{"compound": "initially bare wurtzite ZnO(10-10), after replacing 8.9 O per nm² by 2 F each", "system": "removal of one surface atom as ZnF2(g), 1.34 nm² cell", "method": "HSE06//r²SCAN+rVV10", "remark": "not checked against measurements; an upper bound", "lowest-energy removal cost among the sites examined, any ligands taken off the surface [eV]": 3.04}
{"compound": "initially bare InP(110), after adsorbing 16.3 F per nm²", "system": "removal of one surface atom as InF3(g), 1.47 nm² cell", "method": "r²SCAN+rVV10", "remark": "not checked against measurements; a rebuilt layer, which a real surface needn't reach; an upper bound", "lowest-energy removal cost among the sites examined, any ligands taken off the surface [eV]": 3.87}
{"compound": "OH-terminated MgO(111) (initial bridging hydroxyl density 13.1 nm⁻²) with HF adsorbed at a coverage of 1.1 nm⁻²", "system": "removal of one surface atom as H2O(g), lateral cell area of 0.92 nm²", "method": "RPBE//r²SCAN+rVV10", "remark": "not checked against measurements; a rebuilt layer, which a real surface needn't reach; an upper bound", "lowest-energy removal cost among the sites examined, any ligands taken off the surface [eV]": 0.28}
{"compound": "1L MoS2, adsorbed oxygen at an areal density of 8.6 atoms/nm²", "system": "removal of one surface atom as SO2(g), lateral cell area of 1.40 nm²", "method": "rev-vdW-DF2//r²SCAN+rVV10", "remark": "not checked against measurements; a rebuilt layer, which a real surface needn't reach; an upper bound; its electronic state is in doubt", "lowest-energy removal cost among the sites examined, any ligands taken off the surface [eV]": 0.15}
{"compound": "Cl-covered Ag(111) at a coverage of 20.8 Cl atoms/nm², starting from the clean surface", "system": "removal of one surface atom as Ag(g), lateral cell area of 0.86 nm²", "method": "rev-vdW-DF2//r²SCAN+rVV10", "remark": "not checked against measurements; a rebuilt layer, which a real surface needn't reach; an upper bound", "lowest-energy removal cost among the sites examined, any ligands taken off the surface [eV]": 3.06}
{"compound": "initially bare Si(100), with buckled dimers (p(2×2)), after adsorbing 3.4 HCl per nm²", "system": "removal of one surface atom as SiCl2(g), 1.18 nm² cell", "method": "r²SCAN+rVV10", "remark": "not checked against measurements; an upper bound", "lowest-energy removal cost among the sites examined, any ligands taken off the surface [eV]": 5.72}
{"compound": "initially bare Si0.5Ge0.5(100), with buckled dimers (p(2×2)), after adsorbing 0.8 HCl per nm²", "system": "removal of one surface atom as GeH(g), 1.23 nm² cell", "method": "rev-vdW-DF2//r²SCAN+rVV10", "remark": "not checked against measurements; an upper bound; one random arrangement of the alloy", "lowest-energy removal cost among the sites examined, any ligands taken off the surface [eV]": 5.24}
{"compound": "O/NiAl(110) with 17.3 O atoms nm⁻² adsorbed on the originally clean surface", "system": "removal of one surface atom as NiO(g), lateral cell area of 0.92 nm²", "method": "r²SCAN+rVV10", "remark": "not checked against measurements; a rebuilt layer, which a real surface needn't reach; an upper bound; r2SCAN+rVV10's magnetism here may be an artefact", "lowest-energy removal cost among the sites examined, any ligands taken off the surface [eV]": 7.39}
{"compound": "Br-substituted rutile TiO2(110) (initially bare, 5.2 O/nm² replaced, 2 Br per O)", "system": "removal of one surface atom as TiBr4(g), lateral cell area of 1.15 nm²", "method": "RPBE//r²SCAN+rVV10", "remark": "not checked against measurements; a rebuilt layer, which a real surface needn't reach; an upper bound; sensitive to the slab's thickness", "lowest-energy removal cost among the sites examined, any ligands taken off the surface [eV]": -1.07}
{"compound": "O-covered Pt(111) at a coverage of 22.5 O atoms/nm², starting from the clean surface", "system": "removal of one surface atom as Pt(g), lateral cell area of 0.80 nm²", "method": "r²SCAN+rVV10", "remark": "not checked against measurements; a rebuilt layer, which a real surface needn't reach; an upper bound", "lowest-energy removal cost among the sites examined, any ligands taken off the surface [eV]": 5.40}
{"compound": "F-covered W(110) at a coverage of 14.2 F atoms/nm², starting from the clean surface", "system": "removal of one surface atom as WF6(g), lateral cell area of 0.85 nm²", "method": "RPBE//r²SCAN+rVV10", "remark": "not checked against measurements; an upper bound", "lowest-energy removal cost among the sites examined, any ligands taken off the surface [eV]": 2.76}
{"compound": "initially bare RuAl(110), after adsorbing 8.0 N per nm²", "system": "removal of one surface atom as Ru(g), 1.00 nm² cell", "method": "RPBE//r²SCAN+rVV10", "remark": "not checked against measurements; an upper bound; r2SCAN+rVV10's magnetism here may be an artefact; this coverage is unstable against its neighbours, or a lower structure was missed", "lowest-energy removal cost among the sites examined, any ligands taken off the surface [eV]": 6.56}
{"compound": "initially bare TiN(100), after adsorbing 22.4 O per nm²", "system": "removal of one surface atom as TiO2(g), 0.71 nm² cell", "method": "rev-vdW-DF2//r²SCAN+rVV10", "remark": "not checked against measurements; a rebuilt layer, which a real surface needn't reach; an upper bound; the slab may be too thin", "lowest-energy removal cost among the sites examined, any ligands taken off the surface [eV]": 7.68}
{"compound": "α-Al2O3(0001) (initially bare) at a coverage of 10.2 HCl/nm²", "system": "removal of one surface atom as AlCl3(g), lateral cell area of 1.37 nm²", "method": "RPBE//r²SCAN+rVV10", "remark": "not checked against measurements; a rebuilt layer, which a real surface needn't reach; an upper bound", "lowest-energy removal cost among the sites examined, any ligands taken off the surface [eV]": 0.13}
{"compound": "I-covered Cu(111) at a coverage of 4.6 I atoms/nm², starting from the clean surface", "system": "removal of one surface atom as CuI(g), lateral cell area of 0.66 nm²", "method": "RPBE//r²SCAN+rVV10", "remark": "not checked against measurements; an upper bound", "lowest-energy removal cost among the sites examined, any ligands taken off the surface [eV]": 2.84}
{"compound": "S-covered Al(110) at a coverage of 8.9 S atoms/nm², starting from the clean surface", "system": "removal of one surface atom as Al(g), lateral cell area of 0.90 nm²", "method": "RPBE//r²SCAN+rVV10", "remark": "not checked against measurements; a rebuilt layer, which a real surface needn't reach; an upper bound", "lowest-energy removal cost among the sites examined, any ligands taken off the surface [eV]": 2.85}
{"compound": "H adsorbed on clean Ge(100)-p(2×2) with tilted dimers, 9.4 atoms/nm²", "system": "removal of one surface atom as GeH2(g), lateral cell area of 1.28 nm²", "method": "rev-vdW-DF2//r²SCAN+rVV10", "remark": "not checked against measurements; a rebuilt layer, which a real surface needn't reach; an upper bound", "lowest-energy removal cost among the sites examined, any ligands taken off the surface [eV]": 3.30}
{"compound": "initially bare AlN(10-10), after adsorbing 4.3 Cl per nm²", "system": "removal of one surface atom as AlCl3(g), 0.93 nm² cell", "method": "RPBE//r²SCAN+rVV10", "remark": "not checked against measurements; a rebuilt layer, which a real surface needn't reach; an upper bound", "lowest-energy removal cost among the sites examined, any ligands taken off the surface [eV]": 4.91}
{"compound": "4H-SiC(0001), with one H on each top Si atom, after adsorbing 6.1 H per nm²", "system": "removal of one surface atom as CH4(g), lateral cell area of 0.98 nm²", "method": "RPBE//r²SCAN+rVV10", "remark": "not checked against measurements; a rebuilt layer, which a real surface needn't reach; an upper bound; on the hexagonally stacked one of this polytype's two terraces", "lowest-energy removal cost among the sites examined, any ligands taken off the surface [eV]": 2.33}
{"compound": "slab of GaN(0001) passivated with OH on ¾ of its uppermost Ga atoms and H2O on the remaining ¼, after one-for-one replacement of OH by F to a coverage of 8.6 F/nm²", "system": "removal of one surface atom as GaF3(g), lateral cell area of 1.05 nm²", "method": "r²SCAN+rVV10", "remark": "not checked against measurements; an upper bound; the polar slab has an unscreened field; the starting surface has a lower form", "lowest-energy removal cost among the sites examined, any ligands taken off the surface [eV]": 6.41}
{"compound": "adsorbate-free Au(100)", "system": "removal of one surface atom as Au(g), lateral cell area of 1.34 nm²", "method": "RPBE//r²SCAN+rVV10", "remark": "not checked against measurements; an upper bound", "lowest-energy removal cost among the sites examined, any ligands taken off the surface [eV]": 2.85}
{"compound": "SiO2(0001) (α-quartz, initially bare, Si-O-Si terminated) after O → 2 F substitution at 7.0 sites/nm²", "system": "removal of one surface atom as SiF4(g), lateral cell area of 1.44 nm²", "method": "r²SCAN+rVV10", "remark": "not checked against measurements; a rebuilt layer, which a real surface needn't reach; an upper bound", "lowest-energy removal cost among the sites examined, any ligands taken off the surface [eV]": 1.87}
{"compound": "HF-dosed hydroxylated m-ZrO2(-111), 4.5 bridging OH/nm² before dosing and 1.5 HF/nm² adsorbed", "system": "removal of one surface atom as H2O(g), lateral cell area of 1.33 nm²", "method": "RPBE//r²SCAN+rVV10", "remark": "not checked against measurements; a rebuilt layer, which a real surface needn't reach; an upper bound", "lowest-energy removal cost among the sites examined, any ligands taken off the surface [eV]": 0.68}
{"compound": "clean C(100)-(2×1) surface of diamond, with symmetric dimers, after uptake of 19.8 F atoms/nm²", "system": "removal of one surface atom as CF2(g), lateral cell area of 1.01 nm²", "method": "rev-vdW-DF2//r²SCAN+rVV10", "remark": "not checked against measurements; a rebuilt layer, which a real surface needn't reach; an upper bound; r2SCAN+rVV10's magnetism here may be an artefact; this coverage is unstable against its neighbours, or a lower structure was missed", "lowest-energy removal cost among the sites examined, any ligands taken off the surface [eV]": 1.01}
{"compound": "amorphous HfO2 surface with a starting OH density of 6.7 nm⁻², of which 3.3 nm⁻² has been replaced by fluorine", "system": "removal of one surface atom as HfF4(g), lateral cell area of 1.20 nm²", "method": "RPBE//r²SCAN+rVV10", "remark": "not checked against measurements; a rebuilt layer, which a real surface needn't reach; an upper bound; one patch of a glass that a learned potential made", "lowest-energy removal cost among the sites examined, any ligands taken off the surface [eV]": 2.78}
{"compound": "Cl-covered Mo(110) at a coverage of 10.7 Cl atoms/nm², starting from the clean surface", "system": "removal of one surface atom as MoCl5(g), lateral cell area of 0.84 nm²", "method": "r²SCAN+rVV10", "remark": "not checked against measurements; an upper bound", "lowest-energy removal cost among the sites examined, any ligands taken off the surface [eV]": 7.59}
{"compound": "hydroxylated (111) surface of bixbyite Y2O3 with 3.1 bridging OH groups per nm², following adsorption of 3.1 HF per nm²", "system": "removal of one surface atom as H2O(g), lateral cell area of 1.94 nm²", "method": "rev-vdW-DF2//r²SCAN+rVV10", "remark": "not checked against measurements; a rebuilt layer, which a real surface needn't reach; an upper bound", "lowest-energy removal cost among the sites examined, any ligands taken off the surface [eV]": 1.38}
{"compound": "initially bare NiSi(010), in the setting Pnma, whose b is the shortest axis, after adsorbing 14.2 H per nm²", "system": "removal of one surface atom as SiH4(g), 1.13 nm² cell", "method": "RPBE//r²SCAN+rVV10", "remark": "not checked against measurements; a rebuilt layer, which a real surface needn't reach; an upper bound; the starting surface has a lower form", "lowest-energy removal cost among the sites examined, any ligands taken off the surface [eV]": 1.51}
{"compound": "surface obtained by adsorbing 6.8 HBr per nm² on the bare (111) face of bixbyite-structured In2O3", "system": "removal of one surface atom as H2O(g), lateral cell area of 1.78 nm²", "method": "HSE06//r²SCAN+rVV10", "remark": "not checked against measurements; a rebuilt layer, which a real surface needn't reach; an upper bound", "lowest-energy removal cost among the sites examined, any ligands taken off the surface [eV]": 0.27}
{"compound": "originally adsorbate-free amorphous InGaZnO4 following an uptake of 1.7 HBr per nm²", "system": "removal of one surface atom as H2O(g), lateral cell area of 1.16 nm²", "method": "HSE06//r²SCAN+rVV10", "remark": "not checked against measurements; a rebuilt layer, which a real surface needn't reach; an upper bound; one patch of a glass that a learned potential made", "lowest-energy removal cost among the sites examined, any ligands taken off the surface [eV]": 2.12}
{"compound": "initially bare cubic TaN(100), after replacing 10.4 N per nm² by O", "system": "removal of one surface atom as TaO2(g), lateral cell area of 0.77 nm²", "method": "r²SCAN+rVV10", "remark": "not checked against measurements; a rebuilt layer, which a real surface needn't reach; an upper bound; its electronic state is in doubt; r2SCAN+rVV10's magnetism here may be an artefact; the starting surface has a lower form", "lowest-energy removal cost among the sites examined, any ligands taken off the surface [eV]": 9.96}
{"compound": "F-covered Ir(111) at a coverage of 11.8 F atoms/nm², starting from the clean surface", "system": "removal of one surface atom as IrF(g), lateral cell area of 0.76 nm²", "method": "RPBE//r²SCAN+rVV10", "remark": "not checked against measurements; an upper bound", "lowest-energy removal cost among the sites examined, any ligands taken off the surface [eV]": 5.76}